| Formula | Space group | measured | Method | Shear modulus G [GPa] | Elastic modulus (E) [GPa] | Poisson ratio | Crystal density [g cm⁻³] | Bulk modulus (K) [GPa] | Universal anisotropic index |
|---|---|---|---|---|---|---|---|---|---|
| Mg<sub>4</sub>AgAu<sub>2</sub> | R-3m, No. 166 | - | DFT-r2SCAN | 34.5 | 89.1 | 0.29 | 7.39 | 71.4 | 0.12 |
| LaMg3Al8 | P3m1 | - | DFT-r2SCAN | 32.6 | 84.4 | 0.29 | 3.04 | 68.2 | 0.11 |
| BiAlO<sub>3</sub> | Pcca, No. 54 | BiAlO3 (perovskite, R3c): density = 8.201 g/cm³ (from unit-cell volume) | DFT-r2SCAN | 53.0 | 135 | 0.27 | 7.07 | 93.8 | 0.66 |
| SrIrIn<sub>6</sub> | Pmma, No. 51 | - | DFT-r2SCAN | 29.6 | 76.6 | 0.29 | 8.10 | 61.4 | 0.13 |
| ScZrGe<sub>4</sub> | Amm2, No. 38 | - | DFT-r2SCAN | 72.8 | 176 | 0.21 | 6.45 | 97.0 | 0.35 |
| NiGeSbO6 | P-31c | - | r²SCAN+U | 81.8 | 210 | 0.28 | 6.10 | 154 | 0.29 |
| Na2ZnSn2S6 | Fdd2 | density = 3.231 g/cm³ (orthorhombic, from X-ray cell) | r²SCAN+rVV10 | 12.8 | 33.3 | 0.30 | 3.26 | 27.8 | 0.51 |
| Hf<sub>3</sub>Ni<sub>2</sub>CuAl<sub>3</sub> | P-62m, No. 189 | - | DFT-r2SCAN | 49.7 | 134 | 0.35 | 9.39 | 151 | 24 |
| Zr<sub>4</sub>MnPd<sub>3</sub> | P4/mmm, No. 123 | - | DFT-r2SCAN | 30.7 | 85.0 | 0.39 | 8.27 | 124 | 0.58 |
| LaRuGa<sub>5</sub> | P4/mmm, No. 123 | - | DFT-r2SCAN | 54.3 | 135 | 0.24 | 7.15 | 87.6 | 0.13 |
| La2Au3ZnSi4 | P-4m2 | - | DFT-r2SCAN | 42.8 | 114 | 0.33 | 8.92 | 110 | 0.10 |
| Ti<sub>4</sub>RhPd | P4/mmm, No. 123 | - | DFT-r2SCAN | 70.7 | 185 | 0.31 | 7.13 | 161 | 0.60 |